{"compound": "Sc3CuN", "space_group": "Pm-3m", "method": "r²SCAN+rVV10", "asymmetry η of the gradient at Sc": 0.00, "quadrupole coupling of ⁴⁵Sc [MHz]": 41.98}
{"compound": "Sc3CuO", "space_group": "R-3c", "method": "r²SCAN+rVV10", "asymmetry η of the gradient at Sc": 0.53, "quadrupole coupling of ⁴⁵Sc [MHz]": 3.05}
{"compound": "tetragonal Sc₂Cu₄As₅", "space_group": "I4/mmm, #139", "method": "r²SCAN+rVV10", "asymmetry η of the gradient at Sc": 0.00, "quadrupole coupling of ⁴⁵Sc [MHz]": 3.37}